Computed values

When hexagonal CaNi6Ge4 [P-6m2, no. 187] is calculated with DFT (r2SCAN), the (ρλ)_max (worst transport axis) is 22.7 ×10⁻¹⁶ Ω m².
When tetragonal TaNb2Fe5B2 [P4/mbm, no. 127] is calculated with DFT (r2SCAN), the Vzz(Ta) is -7.23 ×10²¹ V/m², the EFG asymmetry parameter η at the Ta site is 0.00, the modulus of the tantalum nuclear quadrupole coupling e²Qq/h is 555 MHz, the Ta NQR frequency ν_NQR (highest line) is 119 MHz, the Vzz(Nb) is 1.79 ×10²¹ V/m² and the EFG asymmetry parameter η at the Nb site is 0.14.
We ran DFT (r2SCAN) on orthorhombic MgZrIn2 [Cmmm, no. 65] and found that its theoretical bandgap energy is 0.00 eV.
We ran r2SCAN shifted to the HSE06 gap on monoclinic BaTc2O8 [C2/m, no. 12] and found that its E_onset (direct absorption, α = 1/μm) is 4.72 eV, its theoretical onset energy in excess of the band gap Eg is 0.14 eV, its E_onset (direct absorption, α = 10/μm) is 4.78 eV, its α_direct at λ = 589 nm is 0.00 per μm and its ideal PCE at 0.5 μm absorber thickness (direct transitions only) is 0.0 %.
When L21 Ni2HfAl is calculated with DFT (r2SCAN), the shortest Ni–Al bond length is 2.62 angstrom and the shortest Ni–Hf bond length is 2.62 angstrom.
When hexagonal Ni3C (nickel carbide) [P6322, no. 182] is calculated with DFT (r2SCAN), the unscreened Drude ħω_p is 4.33 eV, the smallest principal Drude plasma energy ħω_p is 3.95 eV, the lowest volume plasmon energy Ep is 10.32 eV, the opaque-surface solar absorptance α_sol is 43 %, the daylight transmittance of a 10 nm film is 33 % and the energy width ΔE of the hyperbolic window is 0.00 eV.
When Sc2HfTiN4 [P2/m] is calculated with DFT (r2SCAN), the DOS at the Fermi level is 0.28 per eV per atom.
When trigonal AcPdSbH [P3m1, no. 156] is calculated with DFT (r2SCAN), the real part of the relative permittivity at 633 nm is 1.9 and the imaginary part of the relative permittivity at 633 nm is 3.2.
We ran DFT (r2SCAN) on ZrFe3Ge2 [P63/mmc] and found that its theoretical bandgap energy is 0.00 eV.
When hexagonal ReBe2 [P63/mmc, no. 194] is calculated with DFT (r2SCAN), the enthalpy of formation is -0.41 eV atom⁻¹.
When cubic Y6MgTe8 [Fm-3m, no. 225] is calculated with hybrid DFT (HSE06), the theoretical bandgap energy is 0.00 eV.
We ran r2SCAN+rVV10 on tetragonal Ba2IrBiN [P4/mmm, no. 123] and found that its lightness (L*) is 71, its redness (a*) is 8, its b* is 3 and its CIELAB chroma C* is 9.
We ran DFT (r2SCAN) on Mg3Pd2Ag2 [C2/m] and found that its R at λ = 450 nm is 50 %, its R at λ = 550 nm is 78 %, its R at λ = 633 nm is 86 % and its R at λ = 650 nm is 87 %.
We ran DFT (r2SCAN) on rhombohedral Mn3CrSe6 [R3, no. 146] and found that its Vzz(Cr) is 0.04 ×10²¹ V/m².
We ran hybrid DFT (HSE06) on triclinic C20H20CdN2O8 [P-1, no. 2] and found that its theoretical lowest direct bandgap is 2.64 eV and its theoretical energy gap including spin-orbit interaction is 2.63 eV.
When Cs3RbMn2Br8 [P-3m1] is calculated with hybrid DFT (HSE06), the theoretical bandgap energy is 4.79 eV.